- Al,Ta co-doped antipolar orthorhombic Pbca Hf$_{0.5}$Zr$_{0.5}$O$_{2}$ with 6.25% Al and 6.25% Ta on the cation sites, Hf$_{14}$Zr$_{14}$Al$_{2}$Ta$_{2}$O$_{64}$ SQS supercell, one configuration, matched to the polar phase's (001) plane at +2% biaxial strain, own lowest-energy orientation: r²SCAN+rVV10 effective coordination number of Ta 6.7, mean bond length of Ta 2.056 Å, effective coordination number of O 3.3, mean bond length of O 2.128 Å